Calculated properties

Crystal, Space group, Theory, Result
FeCuSbAsO6, R3, DFT (PBEsol), average volume per atom 11.7 A^3/atom
SnGeSSe3, "P21/m, No. 11", r2SCAN meta-GGA, calculated direct band gap 0.651 eV